Computed values

LDA (VWN) run on Nb2MoZn (P4/mmm) finished: density of states within about 0.4 eV of the Fermi energy = 0.600 states/eV per atom
PET-OMat-S (machine-learned potential) run on LaPtGa2Al (Imm2) finished: polycrystalline shear modulus in the Voigt-Reuss-Hill approximation = 37.55 GPa, Young's modulus (Voigt–Reuss–Hill average) = 98.50 GPa, polycrystalline Poisson's ratio ν (Hill average) = 0.312, vL (polycrystal) = 4.106 km/s, transverse elastic wave velocity in the polycrystal = 2.147 km/s, Debye temperature from elastic constants = 261.7 K
r²SCAN+D3(BJ) run on Hf2ZrS3Se3 (P31m), 2D sheet, layer number N = 1 finished: calculated bandgap energy = 1.1 eV
BEEF-vdW run on MoPd12 (Im-3), neutral Mo self-interstitial, Pd-rich environment, 26 atoms per supercell (remark: doubtful: it includes the strain energy of another functional's geometry) finished: defect formation enthalpy ΔHf = 3.2 eV
r²SCAN50 run on Rb3NiF7 (P4/mbm) finished: calculated largest eigenvalue gap in the neighborhood of the Fermi level = 7.379 eV, calculated HOMO-LUMO energy gap ΔEHL = 7.379 eV
r²SCAN run on RhPt2Cu8 (C2/m) finished: length of lattice vector a = 13.17 Å, cell length b = 3.747 Å, unit-cell parameter c = 5.760 Å, density = 12.11 g/cc, average distance from each atom to its closest neighbor = 2.536 Å, lattice angle β of the conventional cell = 104.9 deg
HSEsol run on ScPoBr (Pmmn) finished: calculated bandgap energy = 0.8 eV
LAK run on LaPd2Al4Si (P4/nmm), neutral vacancy on the Pd sublattice (8-fold site), calculated in a cell of 32 atoms finished: density of states within about 0.4 eV of the Fermi energy = 0.340 states/eV per atom
PBEsol run on NiAs-type palladium monotelluride, P substitutional on Te, 1 out of 16 finished: energy of substitution = 0.5 eV
TASK run on InSbSe2 (R-3m), (11-20) surface, 10.4 Å film finished: work function φ = 3.7 eV
r²SCAN run on thortveitite-type cobalt pyrophosphate finished: length of lattice vector a = 6.522 Å, cell length b = 8.348 Å, unit-cell parameter c = 4.473 Å
r²SCAN run on Rh2ZnIn5 (P4_2/m), neutral vacancy on the In sublattice (2-fold site), calculated in a cell of 32 atoms finished: density of states within about 0.4 eV of the Fermi energy = 0.342 states/eV per atom
HSE06 run on Hf2TiNbN4(100) surface (I-4m2), film 8.8 angstroms in thickness finished: density of states within about 0.2 eV of the Fermi energy = 0.265 states/eV per atom
r²SCAN+D3(BJ) run on ordered YOBr0.5I0.5 (P4mm), 2D sheet, layer number N = 1 finished: E_f = -3.2 eV atom⁻¹
r²SCAN run on ordered In0.5Ga0.5Sb (Pmc2_1) finished: E_f = -0.2 eV atom⁻¹
HSE06 run on Ir8Co (I4/mmm), (100) surface, 4.0 Å film (remark: doubtful: it includes the strain energy of another functional's geometry) finished: specific surface energy = 2.7 J/m^2
r²SCAN+SOC run on Y2Sc5N7(001) surface (C2/m), film 14.3 angstroms in thickness (remark: doubtful: it includes the strain energy of another functional's geometry) finished: specific surface energy = 1.9 J/m^2
rMS-RPBEl run on Mg2Sc2Au2AgZn (P-4m2), neutral Ag-on-Au antisite (site 2 of 2), 32-atom cell finished: density of states within about 0.4 eV of the Fermi energy = 0.504 states/eV per atom
r²SCAN run on Ca2RhIn3(10-10) surface (P6_3/mmc), film 10.2 angstroms in thickness finished: density of states within about 0.2 eV of the Fermi energy = 0.608 states/eV per atom
r²SCAN run on Y2Pd6Si (R-3m) finished: density of states within about 0.4 eV of the Fermi energy = 0.354 states/eV per atom
HSE06 run on Zr2Zn3 (Fdd2) (remark: doubtful: it includes the strain energy of another functional's geometry) finished: E_f = -0.2 eV atom⁻¹
HSE06 run on Sr2ScPt4Zn3 (P-4m2), neutral Sc vacancy, 40-atom cell, from the pure elements (remark: doubtful: it includes the strain energy of another functional's geometry) finished: defect formation enthalpy ΔHf = 2.5 eV
PET-MAD-S 1.6 (machine-learned potential) run on Sc3In7 (P-1), Zr substitutional on Sc (next to 10 In and 2 Sc), 1 out of 9 finished: energy of substitution = 0.2 eV
MACE-MPA-0 (machine-learned potential) run on Ni2AuInSb (P3m1) finished: E_f = -0.2 eV atom⁻¹